Task: estimate the r2SCAN result for the Vac_Br× defect (site 2 of 2) in orthorhombic Cs4AuBr3 (Cmmm) (periodic cell with 32 atoms).
Answer: total magnetization of the cell 1 Bohr magnetons and largest single-site spin moment (m_max) 0.021 Bohr magnetons

Task: estimate the LDA result for a (11-20) slab of trigonal NiPt (P3m1) (8.0 Å thick film).
Answer: magnetic moment 0.5 μB per atom

Task: estimate the SOGGA11 result for Se substituting for Sb (site 3 of 3) in InGa4As2Sb3 (R3m) (1 in 9).
Answer: electronic DOS in a window of about ±0.4 eV centered on the Fermi energy 0.189 states/eV per atom

Q: What does r2SCAN+D3(BJ) give for a nanosheet of monoclinic AgGaP2S6 (C2) (1L)?
A: The energy of cleavage is 0.3 J/m^2.

Q: What does r2SCAN+rVV10+SOC give for a (1 1 0) slab of orthorhombic AuCu3 (Pmmm) (8.6 Å thick film)?
A: The calculated band gap E_g is 0.0 eV.
Measurements on bulk AuCu3 (phase not stated) find a band gap of 0 eV (metallic, no gap).

Task: estimate the r2SCAN+D3(BJ) result for a (11-20) slab of rhombohedral MgCd4S3Se2 (R3m) (4.2 Å thick film).
Answer: electron affinity 3.6 eV

Task: estimate the r2SCAN+rVV10 result for a neutral Se vacancy (site 4 of 4) in PtSeTe (P3m1) (36-atom cell).
Answer: electronic DOS in a window of about ±0.4 eV centered on the Fermi energy 0.351 states/eV per atom

Q: What does HSEsol give for a (1 0 0) slab of orthorhombic CdZn4Se4Te (Imm2) (8.2 Å thick film)?
A: The calculated minimum vertical band gap is 2.365 eV.

Q: What does mBEEF give for a (1 0 0) slab of tetragonal Ag2In3 (P4/mbm) (11.2 Å thick film) (remark: doubtful: it includes the strain energy of another functional's geometry)?
A: The surface energy per unit area is 0.4 J/m^2.

Task: estimate the LDA result for the As_P defect (site 4 of 4) in monoclinic In2GaBP4 (Pm) (1/16 substitution).
Answer: calculated energy of the lowest unoccupied state relative to the highest occupied state 0.177 eV

Task: estimate the HSE06 result for the In_Ti defect in monoclinic Ti2MnSe6 (C2/m) (1/6 substitution).
Answer: electronic DOS in a window of about ±0.4 eV centered on the Fermi energy 0.195 states/eV per atom, spin polarization ratio near the Fermi energy 30.70 %, total magnetization of the cell 8.454 Bohr magnetons and largest single-site spin moment (m_max) 3.671 Bohr magnetons

Q: What does HSE06 give for tetragonal Pt5Zn (P4/mmm)?
A: The calculated band gap E_g is 0.0 eV.